FeZn8 (I4/mmm) by DFT (r2SCAN) → N_3d(E_F) of Fe in states/(eV·Fe atom) 0.63, N_3d(E_F) of Zn in states/(eV·Zn atom) 0.006
C16H17N (P2_1, #4) by r2SCAN+rVV10 → average Bader charge of C 0.02 e, average Bader charge of H 0.04 e, average Bader charge of N -1.03 e
Mg4Ag5 (P6_3/mcm, #193) by DFT (r2SCAN) → L* 91, redness (a*) -2, CIE b* 2, metric chroma C*_ab 3
Zr5Ru6Sb (Immm, #71) by DFT (r2SCAN) → bulk modulus B_0 196 GPa
RaSr3Cl8 (I4/mmm, #139) by r2SCAN+rVV10 → chlorine 3p occupation number per atom 5.8, DOS-weighted average of E − E_VBM over occupied Cl 3p states -1.16 eV
Sc3As (Cmcm, #63) by DFT (r2SCAN) → total magnetic moment per atom 0.0 Bohr magnetons per atom
SrCaLa (P4/nmm) by DFT (r2SCAN) → average atomic basin volume of strontium from Bader analysis 43.5 Å^3, average atomic basin volume of calcium from Bader analysis 41.3 Å^3, average atomic basin volume of lanthanum from Bader analysis 52.2 Å^3
Rb2Hg3UBr6 (C2/m) by r2SCAN+rVV10 → shortest U–Br bond length 2.77 Å, shortest Hg–Hg bond length 3.33 Å, shortest Rb–Br bond length 3.43 Å
Sc2AuSi3 (Fmmm, #69) by DFT (r2SCAN) → bare Drude plasma energy 2.83 eV, smallest eigenvalue of the unscreened plasma frequency tensor 2.65 eV, lowest plasmon frequency 16.39 eV, fraction of incident sunlight absorbed by an opaque specimen 47 %, fraction of daylight transmitted by a 10-nm-thick film 21 %, width of the hyperbolic region 0.00 eV
InSnCl3 (R-3, #148) by r2SCAN+rVV10 → ab-plane hole mass 8.0 m_0, c-axis hole effective mass 9.3 m_0
Ti2FeRh9 (P4/mmm, #123) by DFT (r2SCAN) → N(E_F) 0.74 per eV per atom
La2Ru12Si7 (P-6, #174) by DFT (r2SCAN) → silicon 3p occupation number per atom 2.6, occupied Si 3p band centre relative to E_F -3.83 eV
HgNiO2 (R-3m, #166) by r2SCAN+U shifted to the HSE06 gap → refractive index for 589 nm light polarised normal to the c axis 2.52, refractive index n_c at 589 nm 3.02
Rb2SeOF4 (Cmcm, #63) by DFT (r2SCAN) → fluorine 2p occupation number per atom 5.6, DOS-weighted average of E − E_VBM over occupied F 2p states -2.34 eV
BeAl2SiN4 (I-42m, #121) by r2SCAN + spin-orbit coupling → valence-band spin splitting 0.00 meV, CB spin splitting 0.00 meV
Cs(C2HO4)(C2H2O4)·2H2O (P-1, #2) by r2SCAN+rVV10 → hydrostatic pressure coefficient of the energy gap -15.7 meV/GPa, calculated derivative of the band gap with respect to ln V 0.30 eV, calculated volume deformation potential of the minimum direct band gap 0.28 eV, modulus of hydrostatic compression 19.3 GPa
LaMg2Co (Cmcm) by DFT (r2SCAN) → bare plasma frequency ω_pl 1.86 eV, root-mean-square Fermi velocity 2.50 ×10⁵ m/s, ρλ 38.7 ×10⁻¹⁶ Ω m², minimum plasma frequency 1.55 eV, largest intraband plasma frequency 2.20 eV, product of resistivity and electron mean free path along the most favourable axis 30.5 ×10⁻¹⁶ Ω m²
C10H17N3PbS2 (P-1, #2) by r2SCAN+rVV10 → formation enthalpy -0.1 eV atom⁻¹
Mn2CoSi (I4/mmm, #139) by DFT (r2SCAN) → wavelength of the reflectance dip 510 nm, reflectance at the dip minimum 45 %
FeCo (Cmmm) by DFT (r2SCAN) → magnetisation μ_0M 2.41 T, spin polarization at the Fermi level -47 % [lab value: FeCo (phase not stated): saturation magnetisation 2.5 T (300 K)]
Ba2Pd6GaGe (C2/m, #12) by DFT (r2SCAN) → ε_2^inter(0.5 eV) 39, ε_2^inter(0.75 eV) 31, ε_2^inter(1 eV) 18, ε_2^inter(1.25 eV) 18, ε_2^inter(1.5 eV) 17, ε_2^inter(2 eV) 17
InGeAsS (P3m1, #156) by r2SCAN+rVV10 shifted to the HSE06 gap → refractive index extrapolated to infinite wavelength 3.08, electronic contribution to the dielectric constant 9.51, 589 nm refractive index 3.86, static electronic birefringence 0.028, birefringence at 589 nm 0.135, photon energy hν at the 1 per micron onset of direct absorption 1.25 eV
Cs3TlFe2Cl8 (C2, #5) by r2SCAN+U+rVV10 → Fe-projected spin moment magnitude from a calculation with spin-orbit coupling 3.48 μB
K2Tl2PbCl6 (C2/m) by r2SCAN+rVV10 → calculated minimum direct energy gap 3.70 eV, calculated fundamental gap including spin–orbit effects 3.09 eV